Computed values

r2SCAN with HSE06 band edges run on La2NBr2F in #72, Mg substitutional on La finished: unpaired electrons (charge +1) = 0.00, unpaired electrons (charge 0) = 1, unpaired electrons (charge -1) = 0.00